Computed values

According to HSE06 on r2SCAN geometries, a metal with a share of the trapped electrons at interstitial H (charge -1; with two electrons trapped on metals) in non-crystalline In–Ga–Zn oxide with [In]:[Ga]:[Zn] = 3:1:1 (remark: such values missed their lab check; a learned potential made the glass; most sites may ionize in a larger cell; most sites include a lasting rearrangement of the glass; most sites are probably less stable than at charge +1) has an arithmetic mean of the unsigned ⁷¹Ga quadrupole couplings C_Q (eQV_zz/h) at 9 such gallium sites of 23.3 MHz, a min abs(C_Q) of ⁷¹Ga for 9 sites with Ga as that atom of 11.5 MHz, a max abs(C_Q) of ⁷¹Ga for 9 sites with Ga as that atom of 40.8 MHz and a ⁷¹Ga NMR C_Q magnitude spread (1σ, 9 sites where that atom is Ga) of 10.3 MHz.